Calculations on the (001) surface of YO(OH) (P21/m) with DFT-r2SCAN yield a γ_surf of 0.42 J/m².

With DFT-r2SCAN, we obtain for the (20-21) surface of CaCdPb (P-62m) a γ_surf of 0.65 J/m².

Calculations on Cu2ZnSiTe2S2 (C2) with DFT-r2SCAN yield a crystallographic density D_x of 5.12 g/cm^3, a decomposition energy ΔE_d (compound minus competing phases) of 54 meV atom⁻¹ and an atomisation energy per atom of 3.46 eV atom⁻¹.

With HSE06+D3, we obtain for TiSnS3 (Pnma, #62) a calculated E_g^dir of 0.61 eV, a calculated band gap including spin-orbit coupling of 0.59 eV, a crystallographic density D_x of 4.35 g/cm^3 and a decomposition energy ΔE_d (compound minus competing phases) of 8 meV atom⁻¹.

Calculations on Ti3NbN4 (Pm-3m) with DFT-r2SCAN yield a mean E_vac for a set of vacancies of 0.59 eV.

With DFT-r2SCAN, we obtain for Tb2Au2Zn15(01-12) (R-3m, #166) a γ_surf of 1.23 J/m².

With the study of a defect in DD-RSH-CAM (with r²SCAN+rVV10's lattice and size correction), we obtain for the Li_In defect in β-InSe a DD-RSH-CAM acceptor transition level of the defect relative to the valence band maximum of 1.28 eV and a distance of the deepest charge transition level from the closer band edge, calculated with DD-RSH-CAM of 0.27 eV.

With optB86b-vdW, we obtain for PtTe2 (P-3m1, #164) a sliding energy barrier of 11.30 meV/Å^2 and an interlayer sliding barrier (at the harder gap if there are two) of 11.30 meV/Å^2.

Calculations on MgZrO3 (R3c, #161) (carriers: electrons) with DFT-HSE06 yield an effective mass m* of electrons along the axis of smallest mass from the HSE06 hybrid functional of 1.86 m₀, a maximum eigenvalue of the electron effective mass tensor at the HSE06 level of 2.33 m₀, an assured DOS mass m_d* for electrons from HSE06 of 6.97 m₀, an electron complexity factor (HSE06) of 6.5, an assured N_v*K* for electrons (HSE06) of 6.5 and a smallest HSE06-calculated vertical energy difference between the electron band and the next band near the CB edge of 0.03 eV.

Calculations on Mg3Hg12NiSe16 (Fmm2, #42) with DFT-HSE06 yield a calculated band gap E_g of 0.68 eV.

With r²SCAN+rVV10, we obtain for Sc4P3Te (R-3m) a γ (most stable face and termination) of 0.88 J/m² and a WF of the most easily formed facet in its most stable termination of 3.75 eV.

Calculations on the (110) surface of diopside (CaMgSi2O6) (C2/c) with G0W0 from r²SCAN, with the vacuum from r²SCAN yield a G0W0 electron affinity of the most stable surface of 1.13 eV and an E_vac − E_VBM (G0W0, lowest-energy surface) of 9.67 eV.